First-principles data

1. SrSnAs2 in I4/mcm, No. 140: HSE06 with spin-orbit coupling direct–fundamental bandgap difference ΔE_g in HSE06 with SOC 0.67 eV